Calculated properties

According to GLLB-SC, Ta₂NbVO₁₀ in Pm (biaxial ε∥ = +2%, (100) plane) (remark: doubtful) has a hole effective mass (harmonic mean over directions) of 2.991 mₑ.
According to PBEsol, ScGaO₃ in R32 has an electron band mass of 0.44 mₑ.
At the GFN1-xTB (tight binding) level, a two-dimensional structure of zirconium disulfide (biaxial in-plane strain ε = +2%) shows a minimum optical phonon frequency ω_min at the Γ point (imaginary modes negative) of 146.7 cm^-1.
According to PBEsol+D3(BJ), MgZn3Se4 in P3m1 (+4.5% biaxial strain in the (0001) plane) has a strain energy per atom of 29.67 meV atom⁻¹ and a ⟨σ∥⟩ (tension positive) of 4.398 GPa.
At the PET-OMat-S (machine-learned potential) level, magnesium germanium nitride in P3m1 shows an elastic tensor component C44 of 57.48 GPa, a νH of 0.261, an aggregate compressional wave velocity VP of 7.244 km s⁻¹, a transverse sound velocity vt of the polycrystalline aggregate of 4.123 km s⁻¹ and a Debye temperature (elastic) of 590.5 K.
At the PBEsol level, CdZn3S3Se in Pm shows a static dielectric constant ε0 of 9.
As measured, Pt (Fm-3m) has a shear modulus of 64 GPa (fcc), a Young's modulus of 170 GPa (polycrystal, wire), a C11 of 346.7 GPa (fcc, 298 K), a C12 of 250.7 GPa (cubic, single crystal), a C44 of 76.5 GPa (single crystal, 300 K) and a Poisson's ratio of 0.393. At the SevenNet-0 (machine-learned potential) level, platinum in Fm3̄m shows a polycrystalline shear modulus in the Voigt-Reuss-Hill approximation of 47.04 GPa, a Young's modulus (Voigt–Reuss–Hill average) of 132.8 GPa, an elastic tensor component C11 of 279.9 GPa, an elastic tensor component C12 of 236.8 GPa, an elastic tensor component C44 of 78.79 GPa and a νH of 0.412.
At the PBE level, MgPbO₃ in R3c (remark: doubtful) shows a static dielectric constant ε0 of 16.
At the PBE level, NbZrCrN₃ in I4mm (biaxial ε∥ = +0.5%, (001) plane) shows a V/N of 11 A^3/atom.
At the PBE+D3(BJ) level, HfTiSn₃S₅Se₅ in P3m1 (biaxial ε∥ = -2.25%, (0001) plane) shows a relative change in the (0001) interplanar spacing of 1.468 %.
According to PBE, Ti₄C₃N in R3̄m has a V/N of 10 A^3/atom.
According to PBEsol, InGaAl₂Sb₄ in Pmm2 (under 3 GPa pressure) has an a-axis lattice constant of 4.339 Å, a lattice constant b of 8.697 Å, a lattice parameter c of 6.104 Å, a crystal density of 5.231 g cm⁻³, a mean NN distance of 2.630 Å and a shortest Sb nearest-neighbour distance of 2.599 Å.